orthorhombic In3Al2As3Sb2 (Imm2) | AM05 (remark: doubtful: it includes the strain energy of another functional's geometry) | formation energy -0.2 eV per atom
triclinic Mg4CdHgS6 (P1), keeping the Mg4CdHgSe6 lattice | HSE06 | computed band gap 2.6 eV
triclinic C12H12Br2Cl2AuN2 (P-1), +1.2% uniaxial strain parallel to [100] | HSE06+D3(BJ) | computed band gap 0.0 eV
trigonal ScGe2BiTe5 (P3m1), -3% isotropic strain within the (0001) plane | r²SCAN+rVV10 (remark: doubtful: two programs disagree under rev-vdW-DF2) | electron effective mass 0.63 electron masses
trigonal TiSnVS6 (P-31c) | PBEsol+DMFT | largest lasting moment of a d shell in the paramagnet 0.851 μB | largest instantaneous moment of a d shell 1.907 μB | mass enhancement of the quasiparticles 1.697
monoclinic ordered Hf0.5Ti0.5O2 (Pm), keeping the HfZrO4 lattice | GW (G₀W₀@PBE) | computed band gap 3.7 eV; vs lab value: Hf0.5Ti0.5O2 (orthorhombic, Pbcn): optical gap 3.42 eV (film, annealed, indirect allowed transition, XPS Hf:Ti 0.38:0.62, optical absorption)
monoclinic HfTaV2C4 (C2/m), +4.5% uniaxial strain parallel to [100] | r2SCAN | energy relative to the unstrained cell 30.91 meV/atom | uniaxial stress, positive in tension 21.34 GPa
tetragonal Au4MnTe4 (I-42m) | LDA | density of states within about 0.2 eV of the Fermi level 0.441 states/eV per atom | spin polarisation near the Fermi level 27.96 % | largest spin moment on one atom 3.955 μB
SrAg2S2 (C2/c) | r²SCAN+SOC (remark: doubtful: it includes the strain energy of another functional's geometry) | formation energy -1.0 eV per atom
rhombohedral Cr3GaHfSe8 (R3m), 120-degree spin ordering | LDA | magnetic moment 0.0 μB per atom
cubic TiTaFeRh (F-43m) | LDA | density of states within about 0.2 eV of the Fermi level 1.270 states/eV per atom | mean Fermi velocity 3.233 10⁵ m/s | spin polarisation near the Fermi level 15.26 % | largest spin moment on one atom 0.799 μB
orthorhombic LiCuAg3Zn4 (Imm2), +0.5% isotropic strain within the (010) plane | HISS | density of states within about 0.2 eV of the Fermi level 0.217 states/eV per atom | energy relative to the unstrained cell 0.363 meV/atom | mean in-plane stress, positive in tension 0.841 GPa